DFT results

- CdO (Pmmn), neutral O vacancy (site 1 of 2), 24-atom cell, Cd-rich: LDA (remark: doubtful: it includes the strain energy of another functional's geometry) defect formation enthalpy ΔH<sub>f</sub> 0.72 eV
- Ti<sub>5</sub>Ru<sub>8</sub>Al<sub>3</sub> (P2/m), neutral Ru-on-Al antisite defect (site 1 of 2), 32-atom cell, μ<sub>i</sub> = μ<sub>i</sub>(pure element): PBEsol defect formation enthalpy ΔH<sub>f</sub> 2.31 eV
- Cs<sub>6</sub>RbKAu<sub>4</sub>P<sub>4</sub> (Cm): r2SCAN effective mass of electrons 0.42 m₀
- barite-type potassium tetrafluoroborate(100), slab thickness = 4.3 Å: r2SCAN electron affinity 0.75 eV
- LaPd<sub>7</sub> (Fm-3m), neutral Pd-on-La antisite defect, Pd-rich case, periodic cell with 32 atoms: r2SCAN defect formation enthalpy ΔH<sub>f</sub> 0.74 eV
- Sn<sub>3</sub>S<sub>4</sub>Se<sub>2</sub> (C2/m), atomically thin sheet, 2 layers thick: SevenNet-l3i5+D3(BJ) (machine-learned potential) energy of cleavage 0.33 J/m2
- LiSnBr<sub>3</sub>, neutral Li-site vacancy in a sheet, 20-atom simulation cell: r2SCAN (remark: doubtful) electron affinity 5.92 eV
- Mg<sub>2</sub>ZnN<sub>2</sub>(110) (I4/mmm), slab thickness = 6.6 Å: r2SCAN surface energy per unit area 0.72 J/m2
- Ti5In2Sn (I4/mmm): r2SCAN formation energy from the elements -0.30 eV atom⁻¹
- CrCo2Ge (Fm-3m), (110) surface, 4.0 Å film: r2SCAN (remark: doubtful) DOS near E<sub>F</sub> (about ±0.2 eV) 0.769 states/eV per atom, spin polarization around the Fermi energy 28.15 %, largest local spin magnetic moment μ<sub>spin</sub> 3.315 Bohr magnetons
- La<sub>2</sub>Zn<sub>5</sub>Sn (P2<sub>1</sub>/m), neutral La self-interstitial, 32-atom cell, μ<sub>i</sub> = μ<sub>i</sub>(pure element): vdW-DF2 (remark: doubtful: it includes the strain energy of another functional's geometry) defect formation enthalpy ΔH<sub>f</sub> 2.15 eV
- Nb<sub>7</sub>Mo<sub>5</sub> (Cmmm), neutral N in an interstitial position, Mo-rich case, periodic cell with 24 atoms: PBEsol defect formation enthalpy ΔH<sub>f</sub> -1.76 eV
- CoPdZnO<sub>4</sub> (Imma): r2SCAN+rVV10 DOS near E<sub>F</sub> (about ±0.4 eV) 0.336 states/eV per atom
- BeHg3Te4 (I-42m), (100) surface, 12.6 Å film: r2SCAN (remark: doubtful: the cells may differ in a second way, such as a distortion that only some of them made, so their differences needn't come from the stated change) ionization potential 5.25 eV
- ScSnO<sub>2</sub>(11-20) (R-3m), slab thickness = 9.6 Å: MACE-MPA-0 (machine-learned potential) surface energy per unit area 0.96 J/m2
- CaInBr<sub>3</sub>, thin film exposing the (010) face, ~14 Å thick, outermost In replaced by Tl: LDA electron affinity 3.03 eV
- K<sub>6</sub>MnTe<sub>4</sub> (P6<sub>3</sub>mc), neutral Mn-on-Te antisite defect (7-fold site), 44-atom simulation cell: r2SCAN+rVV10 (remark: doubtful: the moment doesn't fit the electron count, so bands are partly filled on this k-mesh) net spin magnetization integrated over the cell 23.5 Bohr magnetons, largest local spin magnetic moment μ<sub>spin</sub> 4.516 Bohr magnetons
- MoWPt<sub>6</sub>Cu<sub>4</sub> (I4/mmm): r2SCAN crystallographic density D<sub>x</sub> 16.75 g cm⁻³, average nearest-neighbour interatomic distance 2.660 Å, lattice parameter a 3.930 Å, lattice parameter c 21.88 Å, mean nearest-neighbour (NN) distance of molybdenum for a coordination number of 12 2.752 Å, mean nearest-neighbour (NN) distance of tungsten for a coordination number of 12 2.752 Å
- TiTaCu2Ge4 (P4mm), neutral Ta-on-Cu antisite, 32-atom cell, from the pure elements: HSE06 (remark: doubtful: it includes the strain energy of another functional's geometry) defect formation enthalpy ΔH<sub>f</sub> 1.45 eV
- MgAgCu2 (I-4m2), (100) surface, 5.8 Å film: r2SCAN DOS near E<sub>F</sub> (about ±0.2 eV) 0.343 states/eV per atom
- NiC<sub>4</sub>N<sub>2</sub>H<sub>8</sub>O<sub>4</sub> (C2/m), atomically thin sheet, 1 layer thick: HSE06 ionization potential 6.57 eV
- Cd<sub>5</sub>Zn<sub>3</sub>S<sub>7</sub>Te (Cm), neutral O in an interstitial position, 32-atom simulation cell: r2SCAN computed width of the largest electronic gap close to E<sub>F</sub> 1.556 eV, computed highest occupied to lowest unoccupied eigenvalue gap 1.556 eV
- BaMnN3, (100) film, about 8 Å thick (on the ordered crystal's own axes), with Re for the outermost Mn: HSE06 computed bandgap energy 0.00 eV
- lanthanum platinum borocarbide (I4/mmm), N-for-C substitution, 1-in-5 replacement: PET-OMat-S (machine-learned potential) energy of substitution -1.91 eV